PET-OMAD-S (machine-learned potential) gives TiSiC2 [#186] a V/N of 11.6 Å³ per atom. PBEsol predicts that AlCoAg [#107] has an average DOS within approximately ±0.2 eV of the Fermi level of 0.482 states/eV per atom and an average vF of 4.248 10⁵ m/s. r²SCAN gives thallium at the tin position in ordered Sn0.125Ge0.875 [#38] (1 in 4) an average DOS within approximately ±0.4 eV of the Fermi level of 0.109 states/eV per atom. PBEsol gives a Ru2Si(001) slab [#62] (7.4 Å film) a surface formation energy of 2.70 J/m2. PBEsol predicts that neutral antisite tantalum on the tungsten sublattice in MoWTaP3 [#156] (24-atom cell, from the pure elements) has a defect formation energy of -1.04 eV. Experiment gives ZrO2 (monoclinic, P21/c) a mean surface energy of 1.9 J/m² (surface enthalpy, derived from calorimetric data). PBE predicts that a ZrO2(100) slab [#29] (5.3 Å film) has a surface formation energy of 1.00 J/m2. PBE+D3(BJ) predicts that bismuth at the tellurium position in orthorhombic CuTe (6.25% Bi) has an average DOS within approximately ±0.4 eV of the Fermi level of 0.360 states/eV per atom. r²SCAN gives TiMg2GeO6 [#146] a harmonic mean of the directional hole effective masses of 1.578 m_0 and an E_mix (ref. MgTiO3 and MgGeO3, both R-3) of 24.66 meV atom⁻¹. PET-OMat-S (machine-learned potential) gives Zr3ScN [#63] a bulk modulus B0 of 99 GPa. PBE predicts that a TiWO4(100) slab [#119] (5.9 Å film) has a surface formation energy of 1.17 J/m2. PBEsol gives Zn2CdSSe2 [#156] a V/N of 23.1 Å³ per atom. r²SCAN gives gallium at the cadmium position in SnCdF6 [#148] (1 in 4) a substitution energy E_sub of 0.73 eV. PET-OMAD-S (machine-learned potential) gives a neutral vacancy on the germanium sublattice (next to 2 Ge and 2 Sn) in ordered Sn0.25Si0.25Ge0.5 [#25] (32-atom cell, from the pure elements) a defect formation energy of 1.60 eV. PBEsol predicts that boron at the carbon position in calcite-type CoCO3 (25% B) (remark: not the ground state) has a net spin magnetic moment per cell of 13 μ_B and a largest on-site spin moment of 2.645 μ_B. Experimentally, MoTe2 (P63/mmc) has an ionisation energy of 4.9 eV ((0001) face, photoemission). LDA predicts that a 2D sheet of 2H-MoTe2 [#194] (3 layers) has an ionization potential of 4.97 eV. HSE06@PBE predicts that YLuO2F2 [#160] has a calculated largest Eg near the Fermi energy of 7.201 eV and a calculated ε(lowest unoccupied) − ε(highest occupied) of 7.201 eV. PBE predicts that an orthorhombic TiCaO3(001) slab (8.0 Å film) (remark: doubtful: it includes the strain energy of another functional's geometry) has a surface formation energy of 0.96 J/m2. PBE gives NbScC2 [#166] an elastic stiffness coefficient c13 of 120.3 GPa, an elastic stiffness coefficient c33 of 417.8 GPa and an elastic stiffness coefficient c44 of 166.5 GPa. MACE-MPA-0 (machine-learned potential) predicts that neutral antisite cesium on the potassium sublattice in ordered Cs0.5K0.5Br [#166] (28-atom cell, from the pure elements) has a defect formation energy of -0.03 eV. PBE gives fluorine at the oxygen position (3-fold site) in Ti2CaBaO6 [#38] (1 in 18) (remark: doubtful: it includes the strain energy of another functional's geometry) a substitution energy E_sub of -0.34 eV. r2SCAN+rVV10 predicts that an alpha-Sn(111) slab (3.8 Å film, hydrogen-capped) has an ionization potential of 5.07 eV. PBEsol gives a FeB-type ZrSi(010) slab (3.8 Å film) an average DOS within approximately ±0.2 eV of the Fermi level of 0.626 states/eV per atom. PBE gives MoSi2-type ZnTi2 an average DOS within approximately ±0.2 eV of the Fermi level of 1.001 states/eV per atom and an average vF of 2.702 10⁵ m/s. RPBE gives a Sn2AuNi(10-10) slab [#164] (10.8 Å film) an average DOS within approximately ±0.2 eV of the Fermi level of 0.603 states/eV per atom.